First-principles data

When Y<sub>4</sub>BSe<sub>3</sub> (space group #65) is calculated with r²SCAN+rVV10, the E<sub>f</sub> is -1.7 eV atom⁻¹.
When ordered Mg<sub>1.5</sub>Zn<sub>0.5</sub>Au (space group #65) is calculated with r2SCAN, the E<sub>f</sub> is -0.4 eV atom⁻¹.
We ran r²SCAN+rVV10 on As<sub>4</sub>Te<sub>3</sub> (space group #166) and found that its E<sub>f</sub> is 0.0 eV atom⁻¹.
When YOs<sub>2</sub>SiC (space group #63) is calculated with r2SCAN, the E<sub>f</sub> is -0.6 eV atom⁻¹.
We ran r²SCAN+rVV10 on Rb2PbO3 (space group Cmc21) and found that its E<sub>f</sub> is -1.4 eV atom⁻¹.
When Nb<sub>4</sub>Ni<sub>3</sub> (space group #191) is calculated with r2SCAN, the E<sub>f</sub> is -0.2 eV atom⁻¹.
We ran r²SCAN+rVV10 on sylvanite (AgAuTe<sub>4</sub>) and found that its E<sub>f</sub> is -0.1 eV atom⁻¹.
When In<sub>3</sub>Se<sub>2</sub>S<sub>2</sub> (space group #12) is calculated with r²SCAN+rVV10, the E<sub>f</sub> is -0.6 eV atom⁻¹.
We ran r²SCAN+U on BaY2CoO5 (space group Immm) and found that its E<sub>f</sub> is -3.1 eV atom⁻¹.
We ran r2SCAN on Ni3RhAl4 (space group P4/mmm) and found that its E<sub>f</sub> is -0.8 eV atom⁻¹.
When Hf<sub>2</sub>Ge (space group #194) is calculated with r²SCAN+rVV10, the E<sub>f</sub> is -0.5 eV atom⁻¹.
When Nb<sub>7</sub>B<sub>4</sub>C<sub>4</sub> (space group #71) is calculated with r2SCAN, the E<sub>f</sub> is -0.8 eV atom⁻¹.